{"compound": "Sc-Ga-Al compound ScGaAl", "space_group": "P-6m2, #187", "system": "substitutional Zn on the Ga site (ZnGa), 1 out of 12", "method": "PBEsol", "N(E) within ~0.4 eV of EF [states/eV per atom]": 0.376}
{"compound": "Cu₃Nb₂O₈ (copper niobium oxide)", "space_group": "P-1, #2", "system": "substitutional Ca on the Cu site (CaCu) (site 1 of 2), 1 out of 6", "method": "PBEsol", "remark": "not the ground state; doubtful: the moment doesn't fit the electron count, so bands are partly filled on this k-mesh", "N(E) within ~0.4 eV of EF [states/eV per atom]": 0.287, "near-EF spin polarization [%]": -14.50, "total spin magnetic moment of the cell [μ_B]": 4.785, "largest atomic spin magnetic moment [μ_B]": 0.586}
{"compound": "La₂Ni₂GeAs", "space_group": "P-6m2, #187", "system": "substitutional In on the Ge site (InGe), 1 out of 4", "method": "r2SCAN", "N(E) within ~0.4 eV of EF [states/eV per atom]": 0.682}
{"compound": "Y₆As₃TeS₂", "space_group": "C2/m, #12", "method": "MS-PBEl", "N(E) within ~0.4 eV of EF [states/eV per atom]": 0.322}
{"compound": "Sc2BiS", "space_group": "R-3m", "system": "Se substituting for S, 1 in 7", "method": "r²SCAN+rVV10", "N(E) within ~0.4 eV of EF [states/eV per atom]": 0.474}
{"compound": "Ca-Zn compound Ca₂Zn₃", "space_group": "Immm, #71", "method": "HSE06", "N(E) within ~0.4 eV of EF [states/eV per atom]": 0.461, "G_VRH [GPa]": 25.78, "VRH Young's modulus [GPa]": 63.34, "ν_VRH": 0.229}
{"compound": "Ti3AlC", "space_group": "C2/m", "system": "Au substituting for Al, 1 in 7", "method": "BEEF-vdW", "N(E) within ~0.4 eV of EF [states/eV per atom]": 0.691}
{"compound": "V-Rh compound VRh", "space_group": "P4/mmm, #123", "system": "substitutional Nb on the Rh site (Nb_Rh), 1 out of 16", "method": "r2SCAN", "N(E) within ~0.4 eV of EF [states/eV per atom]": 0.946}
{"compound": "Zr-Ru-Rh-Ga compound ZrRuRhGa", "space_group": "F-43m, #216", "system": "substitutional W on the Zr site (WZr), 1 out of 8", "method": "PBEsol", "N(E) within ~0.4 eV of EF [states/eV per atom]": 0.414}
{"compound": "FeIr3", "space_group": "Pm-3m", "system": "Pt substituting for Ir, 16.7% Pt", "method": "PBEsol", "remark": "doubtful", "N(E) within ~0.4 eV of EF [states/eV per atom]": 1.146, "largest atomic spin magnetic moment [μ_B]": 2.770}
{"compound": "Hf4ZnGeC2", "space_group": "P-6m2", "method": "r²SCAN+D3(BJ)", "N(E) within ~0.4 eV of EF [states/eV per atom]": 0.375}
{"compound": "In₅GaS₈ (indium gallium sulfide)", "space_group": "I-4, #82", "system": "neutral missing S atom (VS) (next to 1 Ga and 3 In), periodic cell with 28 atoms", "method": "r²SCAN+SOC", "N(E) within ~0.4 eV of EF [states/eV per atom]": 0.162}
{"compound": "Mn-Rh-Ni-Ga compound MnRh₄NiGa₂", "space_group": "P4/mmm, #123", "system": "substitutional Zn on the Ni site (ZnNi), 1 out of 4", "method": "r2SCAN", "N(E) within ~0.4 eV of EF [states/eV per atom]": 0.466, "near-EF spin polarization [%]": 10.50, "total spin magnetic moment of the cell [μ_B]": 24.62, "largest atomic spin magnetic moment [μ_B]": 3.922}
{"compound": "Y₅Si₃ (yttrium silicide)", "space_group": "P6₃/mcm, #193", "system": "substitutional Pd on the Y site (PdY) (8-fold site), doped with 5% palladium", "method": "r²SCAN+SOC", "N(E) within ~0.4 eV of EF [states/eV per atom]": 0.542}
{"compound": "VTa2NbC4", "space_group": "I-4m2", "method": "r²SCAN+SOC", "N(E) within ~0.4 eV of EF [states/eV per atom]": 0.439}
{"compound": "Sc₂Ni₁₂P₇ (scandium nickel phosphide)", "space_group": "P-6, #174", "system": "substitutional Hf on the Sc site (HfSc) (15-fold site), 1 out of 4", "method": "r²SCAN+SOC", "N(E) within ~0.4 eV of EF [states/eV per atom]": 0.494}
{"compound": "Y₄Se₃S", "space_group": "Pm-3m, #221", "system": "substitutional Ti on the Y site (TiY) (next to 6 Se), 1 out of 16", "method": "r2SCAN", "remark": "doubtful: the average over energy may be far from the value at the Fermi level itself, and can even change the other way", "N(E) within ~0.4 eV of EF [states/eV per atom]": 0.515}
{"compound": "BaLa2Pt", "space_group": "R-3m", "method": "HSE12s", "N(E) within ~0.4 eV of EF [states/eV per atom]": 1.336}
{"compound": "Nb-Rh-Al compound NbRhAl₂", "space_group": "Cmmm, #65", "method": "r2SCAN", "N(E) within ~0.4 eV of EF [states/eV per atom]": 0.352, "G_VRH [GPa]": 93.50, "VRH Young's modulus [GPa]": 238.6, "ν_VRH": 0.276, "polycrystalline longitudinal sound velocity [km s⁻¹]": 6.590, "transverse wave speed cT in a polycrystalline solid [km s⁻¹]": 3.667}
{"compound": "Ca-Zn-In compound Ca₄Zn₃In", "space_group": "I4/mmm, #139", "method": "LDA", "remark": "doubtful", "N(E) within ~0.4 eV of EF [states/eV per atom]": 0.651}
{"compound": "Ca-Pd-Ga compound Ca₂Pd₃Ga", "space_group": "R-3m, #166", "system": "neutral missing Pd atom (VPd), periodic cell with 24 atoms", "method": "PBEsol", "N(E) within ~0.4 eV of EF [states/eV per atom]": 0.413}
{"compound": "Cr-Pt-Au compound CrPt₆Au", "space_group": "P4/mmm, #123", "system": "substitutional Zn on the Pt site (ZnPt) (next to 4 Au and 8 Pt), 1 out of 24", "method": "PBEsol", "N(E) within ~0.4 eV of EF [states/eV per atom]": 1.015, "near-EF spin polarization [%]": 31.34, "total spin magnetic moment of the cell [μ_B]": 7.854, "largest atomic spin magnetic moment [μ_B]": 2.181}
{"compound": "HfZrV4", "space_group": "F-43m", "system": "W substituting for Hf, 1 in 4", "method": "HSE03", "N(E) within ~0.4 eV of EF [states/eV per atom]": 1.507}
{"compound": "ZrSnS2Te2", "space_group": "P3m1", "method": "r²SCAN+D3(BJ)", "N(E) within ~0.4 eV of EF [states/eV per atom]": 0.312}
{"compound": "HfZr₄N₅ (hafnium zirconium nitride)", "space_group": "I4/mmm, #139", "method": "PBEsol", "N(E) within ~0.4 eV of EF [states/eV per atom]": 0.316}
{"compound": "Y6RuRh5", "space_group": "Cmmm", "system": "neutral Ru-on-Y antisite (next to 6 Rh and 2 Ru), 36-atom cell", "method": "PBEsol", "N(E) within ~0.4 eV of EF [states/eV per atom]": 0.598}
{"compound": "Fe-Pd-Pt-Ni compound Fe₃Pd₂Pt₂Ni₂", "space_group": "Cm, #8", "method": "PBEsol", "N(E) within ~0.4 eV of EF [states/eV per atom]": 0.941, "near-EF spin polarization [%]": -40.35, "largest atomic spin magnetic moment [μ_B]": 3.015, "mixing energy relative to Fe₃Pt₄Ni₂ and Fe₃Pd₄Ni₂ in the C2/m structure [meV per atom]": -5.784}
{"compound": "Zr₃Ti₃Ge₂Si", "space_group": "P31m, #157", "system": "neutral missing Ge atom (VGe), periodic cell with 27 atoms", "method": "r2SCAN", "N(E) within ~0.4 eV of EF [states/eV per atom]": 0.665}
{"compound": "Au-Al compound Au₂Al", "space_group": "Pnma, #62", "method": "PBEsol", "N(E) within ~0.4 eV of EF [states/eV per atom]": 0.225}
{"compound": "Ba-Co-Ga compound BaCo₂Ga₉", "space_group": "P6/mmm, #191", "method": "HSE06", "N(E) within ~0.4 eV of EF [states/eV per atom]": 0.148}
{"compound": "Sc2IrO6", "space_group": "P42/mnm", "system": "Yb substituting for Sc, 1 in 8", "method": "r2SCAN", "remark": "doubtful", "N(E) within ~0.4 eV of EF [states/eV per atom]": 0.739}
{"compound": "Au2AgZn", "space_group": "P4/mmm", "system": "neutral N interstitial, 32-atom cell", "method": "r2SCAN", "N(E) within ~0.4 eV of EF [states/eV per atom]": 0.230}